zirconium solute at the Σ11[11̄0](332) symmetrical tilt grain boundary in face-centered cubic copper, substituting on the most open Cu site, one solute atom per 1.20 nm² | r2SCAN (remark: this method missed its lab check) | dopant or impurity segregation energy, bulk Cu substitutional site as zero (negative if trapped): -0.85 eV
interfacial F in the Cu(111)/Ti-TiN(111) coincidence interface (Ti-terminated TiN), one solute atom per 0.66 nm², matched at 4:3 surface cells, rotated by 30°, TiN strained by -2.4% and -2.4% | r2SCAN (remark: not checked against measurements; an idealized interface, with no sites tried inside the TiN) | solute segregation energy to the lowest-energy site from a substitutional site in bulk Cu (negative if bound): -1.63 eV
Cu(111)/bcc Ta(110) CSL heterointerface containing As, substituting on the most compressed Cu site, one solute atom per 0.78 nm², matched at 14:10 surface cells, rotated by 10.2°, Ta strained by 3.1% and -2.7% | r2SCAN (remark: not checked against measurements; an idealized interface, with no sites tried inside the Ta) | dopant or impurity segregation energy, bulk Cu substitutional site as zero (negative if trapped): 0.00 eV
Mo at the Cu/TaN coincidence phase boundary, (111) plane of Cu against the N-terminated (0001) plane of WC-type TaN, substituting on the most compressed Cu site, one solute atom per 0.66 nm², matched at 4:3 surface cells, rotated by 30°, TaN strained by -0.6% and -0.6% | r2SCAN (remark: not checked against measurements; an idealized interface, with no sites tried inside the TaN; the two sides sheared, so it depends on the coverage) | dopant or impurity segregation energy, bulk Cu substitutional site as zero (negative if trapped): 0.14 eV
Y at the Cu/α-Al₂O₃ coincidence phase boundary, (111) plane of Cu against the Al-terminated (0001) plane of α-Al₂O₃, most stable interstitial site, one solute atom per 0.72 nm², matched at 13:4 surface cells, rotated by 13.9°, Al2O3 strained by -4.2% and -4.2% | r2SCAN (remark: not checked against measurements; an idealized interface, with no sites tried inside the Al2O3; the cell's two interfaces act on each other across the thin layer; a lower, rearranged form isn't counted) | dopant or impurity segregation energy, bulk Cu substitutional site as zero (negative if trapped): -1.98 eV
Al at the coincidence interface of Cu(111) with two sheets of 2H-MoS2, one solute atom per 1.04 nm², matched at 19:12 surface cells, rotated by 6.6°, MoS2 strained by -0.2% and -0.2% | RPBE+D4 (remark: not checked against measurements; an idealized interface, with no sites tried inside the MoS2) | solute segregation energy to the lowest-energy site from a substitutional site in bulk Cu (negative if bound): 0.04 eV
F at the Cu(111)/Ta₂N(0001) coincidence interface (trigonal Ta₂N, Ta-terminated), substituting on the most open Cu site, one solute atom per 0.72 nm², matched at 13:9 surface cells, rotated by 13.9°, Ta2N strained by -1.2% and -1.2% | r2SCAN (remark: not checked against measurements; an idealized interface, with no sites tried inside the Ta2N; the solute relaxes over 1 Å off that site) | dopant or impurity segregation energy, bulk Cu substitutional site as zero (negative if trapped): -0.79 eV
As impurity at the coincidence interface of (111)-oriented Cu and (0001)-oriented Ru, one solute atom per 0.72 nm², matched at 13:12 surface cells, rotated by 16.1°, Ru strained by -2.7% and -2.7% | PBEsol (remark: not checked against measurements; an idealized interface, with no sites tried inside the Ru) | solute segregation energy to the lowest-energy site from a substitutional site in bulk Cu (negative if bound): -0.43 eV